Computed values

According to r²SCAN, a Si dangling bond (backed by three Si) with Sb in place of the Si near the interface of SiO2 on Si0.75Ge0.25(001) strained to Si (within Si0.75Ge0.25, 0.8 Å from interface no. 2) (remark: one site in one model; not checked against measurements) has a passivation reaction energy (negative if exothermic) exchanging atoms with rhombohedral Sb and Si (Fermi level at mid-gap of Si0.75Ge0.25) of -1.04 eV.